Computed values

r²SCAN predicts that Cl at the Σ17 (410)[001] symmetric tilt grain boundary in fcc Cu (substituting for Cu 1.6 Å from the boundary plane, one solute atom per 0.79 nm²) (remark: this method missed its lab check) has an E<sub>seg</sub> vs. substitutional solute in bulk Cu (E<sub>seg</sub> < 0: segregation favored) of -0.90 eV.